First-principles data

ordered Zr0.5Ti0.5I2 [Cm, monoclinic], 2D slab, 1 layer
functional: TM
calculated band gap: 0.32 eV

Sr2N2Cl(010) surface [C2/c, monoclinic], 6.1 Å film
functional: PBEsol
work function: 1.76 eV

Li2SnF6(001) surface [P42/mnm, tetragonal], 18.4 Å film
functional: PBEsol
ionization potential: 8.65 eV

Ba2ZnNAs [P21/m, monoclinic], N_i× center, 30-atom cell
functional: DD-r2SCANH
calculated widest gap near the Fermi level: 1.271 eV
calculated gap between filled and empty levels: 1.271 eV
net spin moment of the cell: 1 μB
largest spin moment on one atom: 0.229 μB

Ti5Ga2Sn [Fmmm], Al substituting for Sn, 1 in 4
functional: OFR2
density of states within about 0.4 eV of the Fermi level: 1.220 states/eV per atom

NbW3S5Te3 [P3m1, trigonal], V_Te× center (site 3 of 3), 36-atom cell, from the pure elements
functional: LDA
remark: doubtful: it includes the strain energy of another functional's geometry
formation energy: 1.49 eV

Ba8IrO2 [P-1, triclinic]
functional: TASK
density of states within about 0.4 eV of the Fermi level: 0.718 states/eV per atom

TaFePt14 [P4/mmm, tetragonal], N_i× center, 32-atom cell, from the pure elements
functional: PBEsol
formation energy: 2.41 eV

InGa4P4As [Cm], (010) surface, 7.9 Å film
functional: r2SCAN+SOC
remark: doubtful: it includes the strain energy of another functional's geometry
surface energy: 0.79 J/m2

AgCuHgSiS4 [I-4, tetragonal], Sb_S center, 1 in 16
functional: r2SCAN
lattice constant a: 5.616 Å
lattice constant c: 10.74 Å
mean distance from the doped site to its 4 nearest neighbours: 2.616 Å
change in volume per atom: 2.247 %

MnFe3Pt4Ni5 [Cm]
functional: r2SCAN
mean distance from Fe to its 12 nearest neighbours: 2.620 Å
mean distance from Mn to its 12 nearest neighbours: 2.640 Å

TiAl3-type Pd3In [I4/mmm, tetragonal], Ag_Pd center (site 1 of 2), 1 in 24
functional: r2SCAN+rVV10
density of states within about 0.4 eV of the Fermi level: 0.419 states/eV per atom

ordered BAl0.5In2.5Sb2As2 [Imm2, orthorhombic]
functional: r2SCAN
mean distance from In to its 4 nearest neighbours: 2.721 Å

SrPd2Bi [R-3m, rhombohedral], Pd_i× center, 32-atom cell, from the pure elements
functional: MACE-MPA-0 (machine-learned potential)
formation energy: -0.15 eV

NiPtO3 [R-3, rhombohedral]
functional: HSE06
remark: not the ground state
calculated band gap: 3.26 eV

Cs2YbCl4(100) surface [I4/mmm, tetragonal], 10.6 Å film
functional: HSE06
remark: doubtful
ionization potential: 3.75 eV

Mn2SnF6 [P-31m, trigonal]
functional: LDA
largest spin moment on one atom: 4.587 μB

Ca3In4Ge2 [P31m, trigonal], Pb_In center (12-fold site), 1 in 12
functional: rev-vdW-DF2
remark: doubtful: it includes the strain energy of another functional's geometry
substitution energy: 0.41 eV

Hf5CN4 [I4/mmm], neutral Hf vacancy (next to 4 C and 2 N), 50-atom cell, from the pure elements
functional: HSE06
remark: doubtful: it includes the strain energy of another functional's geometry
formation energy: 5.19 eV

Mg2IrSi2 [P4/mbm, tetragonal], Ir_i× center, 40-atom cell, from the pure elements
functional: LDA
remark: doubtful: it includes the strain energy of another functional's geometry
formation energy: -0.66 eV

Mg6Ag2Ga [P-3m1, trigonal], Ga_Ag× center, 36-atom cell
functional: OFR2
density of states within about 0.4 eV of the Fermi level: 0.314 states/eV per atom

Cs2KMoBr6 [Fm-3m, cubic]
functional: DD-r2SCANH
calculated band gap: 5.12 eV

Ni3Ag7Cu2Sn4 [Pm], Pt substituting for Cu (next to 4 Ag, 4 Ni and 4 Sn), 1 in 4
functional: r2SCAN
density of states within about 0.4 eV of the Fermi level: 0.406 states/eV per atom

CaCuAl [P31m], Zn substituting for Al, 1 in 9
functional: OFR2
remark: doubtful: it includes the strain energy of another functional's geometry
substitution energy: 0.34 eV